formula & space group & theory & permittivity at 633 nm (ε1) & permittivity at 633 nm (ε2) \\
\hline
Ca$_3$Pt$_4$Sn$_4$ & No. 217 & r2SCAN & 0.63 & 19 \\
ScIn2Sn & P4/mmm & r2SCAN & -14 & 27 \\
GdFeCoSi$_2$ & No. 119 & r2SCAN & 0.61 & 15 \\
ZrPd & Pmma & r2SCAN & -6.3 & 12 \\
Sr$_2$Ru$_3$B$_5$ & No. 5 & r2SCAN & 7.8 & 12 \\
Y$_2$ScTe & No. 38 & r2SCAN+rVV10 & -2.8 & 18 \\
Ti4NbRh3 & P4/mmm & r2SCAN & 0.14 & 18 \\
Cu$_5$Zn & No. 12 & r2SCAN & -13 & 3.8 \\
Cs2Hg2SnCl4 & I4/mmm & r2SCAN+rVV10 & 2.4 & 0.06 \\
ordered CaGa$_{1.5}$Al$_{0.5}$ & No. 8 & r2SCAN & 9.4 & 28 \\
CaGa6 & P4/mmm & r2SCAN & -1.1 & 35 \\
gamma-titanium monohydride & No. 131 & r2SCAN & 3.9 & 18 \\